[HSE06] AlB₂P₃ (space group #25), Ga_Al, 1 in every 8 substituted (remark: doubtful: the cell isn't fully relaxed): calculated widest DOS gap near the Fermi level EF = 1.108 eV, calculated energy gap between occupied and unoccupied states = 1.108 eV
[r2SCAN] (11-20)-oriented Sc₃HfC₂Sb₂ surface (space group #156), film thickness 6.7 Å: specific surface energy = 1.42 J/m²